monoclinic ZrO₂ in No. 14, Ir_{Zr} center, charge -2, spin 1/2, about C1 symmetry, nucleus: Zr with 7 O at 2.03 to 2.29 Å, 3.81 Å from the atom with the most spin
functional: DD-PBE0 on HSE06 geometries
remark: hardly checked against measurements for such a metal; this charge is never the stable one; the isotropic part lacks core polarization
anisotropic component (A∥ − A_iso)/2 of the ⁹¹Zr hyperfine tensor: -0.48 MHz